Simulation summary

| Crystal | Space group | Case | Method | Remark | Surface formation energy [J m-2] |
|---|---|---|---|---|---|
| IrPt4Pd3 | I4/mmm, tetragonal | (100) face, 7.8-Å-thick slab | DFT-LDA | doubtful: it includes the strain energy of another functional's geometry | 2.64 |
| Mg2Y | I4_1/amd, tetragonal | (001) face, 20.6-Å-thick slab | mBEEF | doubtful: it includes the strain energy of another functional's geometry | 0.85 |
| LaAuS2 | Pmma, orthorhombic | (001) face, 17.3-Å-thick slab | HSE06 hybrid DFT | - | 0.26 |
| Sr2LaF8 | Immm, orthorhombic | (001) face, 6.1-Å-thick slab | PET-MAD-S 1.6 (machine-learned potential) | - | 0.82 |
| Y2IrSi | Amm2 | (010) surface, 8.3 Å film | PET-OMat-S (machine-learned potential) | - | 1.08 |
| MoPt4 | I4/mmm | (110) surface, 5.8 Å film | EAM (force field) | - | 2.20 |
| Pb6S5 | C2/m, monoclinic | (110) face, 11.8-Å-thick slab | HSE03 | doubtful: it includes the strain energy of another functional's geometry | 0.23 |
| Y3Rh2NiIn3 | P-62m, hexagonal | (10-10) face, 19.3-Å-thick slab | GGA-PBEsol | - | 1.49 |